r2SCAN+U predicts that Al4Cr2O9 [P-3c1] has a highest phonon frequency of 820 cm-1, a mean phonon frequency of 474 cm-1, a Debye temperature of the mean phonon frequency of 910 K, a widest phonon gap of 0 cm-1, a zero point energy of 88.2 meV/atom and an isochoric specific heat at 298 K of 0.688 J/(g K).

r²SCAN gives As2BaO8Sr2 [R-3m] a formation energy of -2.5 eV per atom.